When trigonal BaEuIrZn<sub>6</sub> [No. 156] is calculated with DFT-PBEsol, the theoretical density is 8.414 g cm⁻³, the average nearest-neighbour interatomic distance is 2.713 Å, the unit cell dimension a is 5.799 Å, the lattice parameter c is 5.921 Å and the mean distance d<sub>avg</sub> of the 18 nearest atoms from the Eu site is 3.359 Å.
When MgZn5Se6 [P-62m] is calculated with DFT-HSE06, the theoretical density is 4.886 g cm⁻³, the average nearest-neighbour interatomic distance is 2.435 Å, the unit cell dimension a is 7.339 Å, the lattice parameter c is 6.011 Å and the mean distance d<sub>avg</sub> of the 5 nearest atoms from the Zn site is 2.662 Å.
When tetragonal Sc<sub>4</sub>IrCu<sub>3</sub> [No. 139] (I4/mmm ordered phase, 42% dissimilar pairs) is calculated with DFT-r2SCAN, the theoretical density is 6.939 g cm⁻³, the average nearest-neighbour interatomic distance is 2.785 Å, the unit cell dimension a is 4.554 Å and the lattice parameter c is 25.97 Å.
We ran DFT-r2SCAN on MgZrPd2 [Cmmm] and found that its theoretical density is 7.815 g cm⁻³ and its average nearest-neighbour interatomic distance is 2.823 Å.